{"compound": "monoclinic Mo6W3Nb", "space_group": "P21/m", "system": "(100) slab, 14.9 Å thick film", "method": "rev-vdW-DF2", "remark": "doubtful: it includes the strain energy of another functional's geometry", "surface energy [J/m2]": 3.49}
{"compound": "tetragonal ordered Ba0.5Sr0.5Te", "space_group": "P4/mmm", "system": "(110) slab, 10.2 Å thick film", "method": "MACE-MPA-0 (machine-learned potential)", "surface energy [J/m2]": 0.25}
{"compound": "hexagonal FeTaGe", "space_group": "P63mc", "system": "(11-20) slab, 4.1 Å thick film", "method": "HSEsol", "remark": "doubtful: it includes the strain energy of another functional's geometry", "surface energy [J/m2]": 1.61}
{"compound": "Co2Hf3Si4", "space_group": "C2/m", "system": "(110) surface, 14.2 Å film", "method": "WC", "remark": "doubtful: it includes the strain energy of another functional's geometry", "surface energy [J/m2]": 2.19}
{"compound": "monoclinic In2Au3Pd", "space_group": "C2/m", "system": "(100) slab, 12.0 Å thick film", "method": "PET-OMat-S (machine-learned potential)", "surface energy [J/m2]": 0.81}
{"compound": "monoclinic BiBa2SbO6", "system": "(010) slab, 6.0 Å thick film", "method": "DFT-HSE06", "surface energy [J/m2]": 0.66}
{"compound": "Hg3STe2", "space_group": "Cmc21", "system": "(010) surface, 11.5 Å film", "method": "r2SCAN+D3(BJ)", "surface energy [J/m2]": 0.25}
{"compound": "BeO", "space_group": "P63/m", "system": "(0001) surface, 4.1 Å film", "method": "DFT-r2SCAN", "surface energy [J/m2]": 1.37}
{"compound": "monoclinic Fe4B3", "space_group": "C2/c", "system": "(001) slab, 11.1 Å thick film", "method": "DFT (LDA)", "remark": "doubtful: it includes the strain energy of another functional's geometry", "surface energy [J/m2]": 4.03}
{"compound": "rhombohedral Ga2Zn2Ca2Sr", "space_group": "R-3m", "system": "(11-20) slab, 11.2 Å thick film", "method": "DFT (LDA)", "remark": "doubtful: it includes the strain energy of another functional's geometry", "surface energy [J/m2]": 1.14}
{"compound": "Co2PtNi4", "space_group": "Imm2", "system": "(100) surface, 3.8 Å film", "method": "BEEF-vdW", "remark": "doubtful: it includes the strain energy of another functional's geometry", "surface energy [J/m2]": 2.14}
{"compound": "NiCu", "space_group": "I41/amd", "system": "(001) surface, 12.2 Å film", "method": "PET-OMat-S (machine-learned potential)", "surface energy [J/m2]": 2.08}
{"compound": "NbMo", "space_group": "Pm-3m", "system": "(110) surface, 9.0 Å film", "method": "PET-OMAD-S (machine-learned potential)", "surface energy [J/m2]": 2.70}
{"compound": "tetragonal Al5Ni4Rh", "space_group": "P4/mmm", "system": "(110) slab, 8.2 Å thick film", "method": "r2SCAN+rVV10", "remark": "doubtful: it includes the strain energy of another functional's geometry", "surface energy [J/m2]": 2.04}
{"compound": "Ca2LaIr", "space_group": "Pnma", "system": "(100) surface, 11.3 Å film", "method": "mBEEF", "remark": "doubtful: it includes the strain energy of another functional's geometry", "surface energy [J/m2]": 0.84}
{"compound": "hexagonal SnPd", "space_group": "P63/mmc", "system": "(10-10) slab, 10.6 Å thick film", "method": "HISS", "remark": "doubtful: it includes the strain energy of another functional's geometry", "surface energy [J/m2]": 1.00}
{"compound": "LaIrIn2", "space_group": "Cmcm", "system": "(001) surface, 8.1 Å film", "method": "DFT-r2SCAN", "surface energy [J/m2]": 1.14}
{"compound": "Sr2HfPbO6", "space_group": "P21/c", "system": "(010) surface, 8.8 Å film", "method": "SevenNet-0+D3(BJ) (machine-learned potential)", "surface energy [J/m2]": 1.25}
{"compound": "rhombohedral ReSc6O12", "space_group": "R-3", "system": "(11-20) slab, 9.2 Å thick film", "method": "HISS", "remark": "doubtful: it includes the strain energy of another functional's geometry", "surface energy [J/m2]": 1.30}
{"compound": "orthorhombic EuCl2", "space_group": "Pnma", "system": "(010) slab, 6.6 Å thick film", "method": "MACE-MPA-0 (machine-learned potential)", "surface energy [J/m2]": 0.25}
{"compound": "orthorhombic BiInCuCo", "space_group": "Pmc21", "system": "(010) slab, 16.4 Å thick film", "method": "PET-OMat-S (machine-learned potential)", "surface energy [J/m2]": 0.45}
{"compound": "tetragonal CuSc3Mg2", "space_group": "P4/mmm", "system": "(110) slab, 4.6 Å thick film", "method": "DFT (LDA)", "remark": "doubtful: it includes the strain energy of another functional's geometry", "surface energy [J/m2]": 1.18}
{"compound": "RuO2", "space_group": "C2/m", "system": "(001) surface, 10.8 Å film", "method": "DFT-HSE06", "remark": "doubtful: it includes the strain energy of another functional's geometry", "surface energy [J/m2]": 1.07}
{"compound": "YSc2Ir3", "space_group": "P4/mmm", "system": "(101) surface, 12.3 Å film", "method": "DFT-PBEsol", "surface energy [J/m2]": 2.21}